First-principles data

- tetragonal BaO<sub>3</sub>Zr (space group I4/mcm), biaxially strained by -1.5% in the (001) plane: r2SCAN lowest optical-branch frequency at the BZ center (negative for an imaginary mode) 76.48 cm-1, ε<sub>∞</sub> (isotropic average) 4.496, orientationally averaged refractive index in the long-wavelength limit 2.120, n<sub>e</sub> − n<sub>o</sub> 0.002 [measured: unstrained BaO3Zr (Pm-3m): electronic permittivity = 4]